First-principles data

BEEF-vdW gives In6BiSb2Se3 in C2/m, monoclinic a density of states within about 0.4 eV of the Fermi level of 0.392 states/eV per atom. MS-B86bl predicts that Zr3SOSe3Te in Cm (remark: doubtful: it includes the strain energy of another functional's geometry) has a formation energy of -1.57 eV/atom. optB86b-vdW predicts that BaRh3Ge2 in P6/mmm, hexagonal has a density of states within about 0.4 eV of the Fermi level of 0.363 states/eV per atom. r2SCAN+D3(BJ) gives Bi3Sb3S4Te5 in P1, triclinic a hole mass (harmonic mean over directions) of 0.301 m_e. HSE12s predicts that the (11-20) surface plane of NiAs-type magnesium telluride in P63/mmc, hexagonal (thickness t = 10.5 Å) has an electron affinity of 4.11 eV. r2SCAN predicts that a neutral platinum vacancy (V_Pt) (site 4 of 5) in Pt5S4Se5Te in P3m1, trigonal (supercell of 45 atoms) has a density of states within about 0.4 eV of the Fermi level of 0.292 states/eV per atom. r2SCAN gives Si4CGe3 in P3m1, trigonal a density of states within about 0.2 eV of the Fermi level of 0.103 states/eV per atom. MACE-MPA-0 (machine-learned potential) gives HfTi2Se in Cmcm (remark: without LO-TO splitting) a highest zone-center phonon frequency of 236 cm-1. HSE06 gives the (11-20) surface plane of RhCo2Ni in P3m1, trigonal (thickness t = 7.7 Å) (remark: doubtful: it includes the strain energy of another functional's geometry) a surface energy of 1.87 J/m2. PBEsol gives Ni substituting for Pd in Ca5Pd2Ge in Fmmm (1 in 8) a substitution energy of 1.29 eV. HSE06 gives the (010) surface plane of InTaO3 in C2/m, monoclinic (thickness t = 8.3 Å) (remark: doubtful: it includes the strain energy of another functional's geometry) a surface energy of 0.79 J/m2. HSE06 predicts that the (010) surface plane of Cs2SrZn2Se4 in C2/m, monoclinic (thickness t = 6.3 Å) has a calculated smallest direct gap of 1.430 eV.